DFT results

## TiW₇ (Im3̄m, no. 229), dilute solid solution of copper
r²SCAN results
remark: it replaces W
dissolution energy at saturation: 1.67 eV
change in volume on solute incorporation: -2.4 Å³ per solute atom

## orthorhombic SrRuO₃, dilute solid solution of bismuth
r²SCAN results
remark: it replaces Sr
dissolution energy at saturation: 0.68 eV
change in volume on solute incorporation: 0.9 Å³ per solute atom

## D022 TiAl₃ (I4/mmm, no. 139), dilute solid solution of tellurium
r²SCAN results
remark: it replaces Al
dissolution energy at saturation: 1.21 eV
change in volume on solute incorporation: 6.9 Å³ per solute atom

## chalcopyrite CuInSe₂, dilute solid solution of tellurium
r²SCAN results
remark: it replaces Se
dissolution energy at saturation: 0.13 eV
change in volume on solute incorporation: 10.4 Å³ per solute atom